Q: What does HISS+SOC give for Mg3NbAu4 (space group P4/mmm) (+2% biaxial strain parallel to (001), zero out-of-plane strain)?
A: The computed band gap is 0.0 eV.

Task: estimate the HSE06 result for EuPt (space group P63/mmc).
Answer: computed band gap 0.0 eV

Q: What does PBEsol give for CrMn2 (space group Fd-3m) (in the WMn2 lattice)?
A: The computed band gap is 0.0 eV.

Task: estimate the HSE06 result for Al7N2P2As3 (space group Cm).
Answer: computed band gap 1.6 eV

Q: What does r2SCAN give for Zr8Ir5RhPd2 (space group Cm) (in the Zr8Ir5RhCo2 lattice)?
A: The computed band gap is 0.0 eV.

Q: What does PBEsol0 give for Bi2S3 (space group P21/m)?
A: The computed band gap is 2.4 eV.
In the lab, Bi2S3 (phase not stated) shows a band gap of 1.3 eV (direct, approximate).

Task: estimate the r2SCAN+SOC result for La2Rh4FeBi3 (space group P-4m2) (remark: not the ground state).
Answer: computed band gap 0.0 eV

Q: What does MN12-SX give for RhNiCu2Al4 (space group Imma)?
A: The computed band gap is 0.0 eV.